Simulation summary

According to HSE06 on r²SCAN geometries, a Ga atom (neighbours O at 1.80, 1.83, 1.86 and 1.87 Å; nearest metal Ga at 3.04 Å; 3.36 Å from the defect) at an O vacancy holding one H (charge 0; as H on metal; the missing O was bonded to 2 Ga and 1 Zn; nearest metals Ga at 1.6 Å, Zn at 2.1 Å, Ga at 2.8 Å, Ga at 3.1 Å and Ga at 3.2 Å) in non-crystalline Ga-Zn oxide of metal composition Ga:Zn = 5:1 (remark: not checked against measurements; a learned potential made the glass; this method's Ga and In couplings were 30 to 70% too small in two measured radicals; the isotropic part lacks core polarization; this form is never the stable one in HSE06) has an isotropic component of the ⁶⁹Ga hyperfine coupling tensor of 100 MHz, a principal hyperfine parameter A$_{ii}$(⁶⁹Ga), smallest by absolute value of 96.0 MHz, a gallium-69 principal hyperfine parameter A of intermediate magnitude of 96.0 MHz and a ⁶⁹Ga HFC tensor principal value of greatest magnitude of 108 MHz.
At the HSE06 on r²SCAN geometries level, a Ga atom (neighbours O at 1.83, 1.84 and 1.91 Å; H at 1.58 Å; nearest metal Ga at 3.04 Å; 1.58 Å from the defect) at an O vacancy with one H 3.4 Å away (charge 0; as H on metal; the missing O was bonded to 3 Ga; the metals nearest to the vacant site are Ga at 2.2 Å, Ga at 2.4 Å, Ga at 2.6 Å, Ga at 3.1 Å and Ga at 3.3 Å) in Ga$_{2}$O$_{3}$ (amorphous) (remark: not checked against measurements; a learned potential made the glass; this method's Ga and In couplings were 30 to 70% too small in two measured radicals; the isotropic part lacks core polarization; this form is never the stable one in HSE06) shows an isotropic component of the ⁶⁹Ga hyperfine coupling tensor of 7.4 MHz, a principal hyperfine parameter A$_{ii}$(⁶⁹Ga), smallest by absolute value of 2.3 MHz, a gallium-69 principal hyperfine parameter A of intermediate magnitude of 2.5 MHz and a ⁶⁹Ga HFC tensor principal value of greatest magnitude of 17.6 MHz.